1. TiTa2NiSi4 (space group #25): DFT-HSE06 incompressibility 163 GPa
2. PbSn2Mg2Te5 (space group #107), +3% uniaxial strain along [110]: DFT (LDA) mean atomic volume 30.1 A^3/atom